With r2SCAN, we obtain for ZrYN2 [R-3m, no. 166] (remark: metallic, and in good metals electrons carry most of the heat) an electronic thermal conductivity by Wiedemann Franz at 300 K of 53.00 W/(m K), a Debye mean of the sound speeds of 5.38 km/s, a highest sound speed in any direction of 8.26 km/s, a lowest sound speed in any direction of 4.70 km/s, an acoustic impedance of a polycrystal of 52.8 MRayl and a least lattice thermal conductivity at 300 K by Cahill's model of 1.35 W/(m K).